| Formula | Space group | System | Theory | Defect formation enthalpy ΔHf [eV] |
|---|---|---|---|---|
| Mo₅V₃ | #229 | neutral missing Mo atom (Va_Mo) (next to 2 Mo and 6 V), 32-atom cell, Mo-rich | r2SCAN+SOC | 3.89 |